First-principles data

r²SCAN+rVV10 gives LaNiRhSn2 (P4/nmm) (remark: doubtful: it includes the strain energy of another functional's geometry) a ΔHf of -0.74 eV atom⁻¹.

optB88-vdW predicts that Pd3Au2Ga2 (C2/m) (remark: doubtful: it includes the strain energy of another functional's geometry) has a ΔHf of -0.34 eV atom⁻¹.